Compound; Space group; Case; Functional; Remark; Result; measured
MnSn2; Pnnm; -; DFT-PBEsol; not the ground state; "density of electronic states g(E) within roughly 0.2 eV on either side of the Fermi level 0.679 states/eV per atom; spin polarization near EF -33.66 %; largest atomic spin magnetic moment 2.921 Bohr magnetons"; MnSn2 (tetragonal, I4/mcm): ordered moment = 2.33 μB (for Mn, 4.2 K)
ScZr4Tl; Cmmm; -; r2SCAN+rVV10; -; density of electronic states g(E) within roughly 0.2 eV on either side of the Fermi level 0.959 states/eV per atom; -
SnTiGe2Te2; P4mm; -1.2% uniaxial strain along [001]; rev-vdW-DF2; -; "density of electronic states g(E) within roughly 0.2 eV on either side of the Fermi level 0.469 states/eV per atom; strain energy Es 0.828 meV atom⁻¹; uniaxial stress σ (positive in tension) -1.000 GPa"; -
HfPdAgSi2; I-4m2; -; WC; -; density of electronic states g(E) within roughly 0.2 eV on either side of the Fermi level 0.299 states/eV per atom; -
CdSiN2; R-3m; -; DFT-PBEsol; -; "density of electronic states g(E) within roughly 0.2 eV on either side of the Fermi level 0.203 states/eV per atom; Fermi-surface average of vF 2.523 10⁵ m/s"; -
PbMg2ZnSeTe3; Amm2; on the lattice of HgMg2ZnSeTe3; DFT-HSE06; -; density of electronic states g(E) within roughly 0.2 eV on either side of the Fermi level 0.072 states/eV per atom; -
CaF2-type CoSi2; -; -; LAK; -; "density of electronic states g(E) within roughly 0.2 eV on either side of the Fermi level 0.330 states/eV per atom; Fermi-surface average of vF 7.716 10⁵ m/s"; -
VPd2; Immm; -; r2SCAN+SOC; -; "density of electronic states g(E) within roughly 0.2 eV on either side of the Fermi level 0.812 states/eV per atom; Fermi-surface average of vF 4.093 10⁵ m/s"; -
AlAgCu2; P2/m; on the lattice of NiAgCu2; DFT-r2SCAN; -; "density of electronic states g(E) within roughly 0.2 eV on either side of the Fermi level 0.269 states/eV per atom; Fermi-surface average of vF 9.507 10⁵ m/s; Drude ħω_p (rms average over x, y and z) 8.055 eV; (ρλ)_avg over directions 8.606 10⁻¹⁶ Ω m²"; -
TaNiGe2; P4/mmm; -; DFT-r2SCAN; -; "density of electronic states g(E) within roughly 0.2 eV on either side of the Fermi level 1.009 states/eV per atom; Fermi-surface average of vF 3.100 10⁵ m/s; Drude ħω_p (rms average over x, y and z) 5.433 eV; Drude plasma frequency for light polarized in the basal plane 6.225 eV; intraband plasma energy for polarisation parallel to the c axis 3.326 eV; (ρλ)_avg over directions 8.054 10⁻¹⁶ Ω m²"; -
Zr2AgAs4; P-4m2; -; DFT-HSE06; -; "density of electronic states g(E) within roughly 0.2 eV on either side of the Fermi level 0.152 states/eV per atom; G_Hill 54.75 GPa; VRH Young's modulus 138.6 GPa; elastic modulus C11 195.8 GPa; elastic modulus C12 87.15 GPa; elastic modulus C13 57.24 GPa"; -
TiNb2CN2; P3m1; -; DFT-r2SCAN; doubtful: the cells may be in different spin or electronic states, so their differences needn't come from the stated change; density of electronic states g(E) within roughly 0.2 eV on either side of the Fermi level 0.439 states/eV per atom; -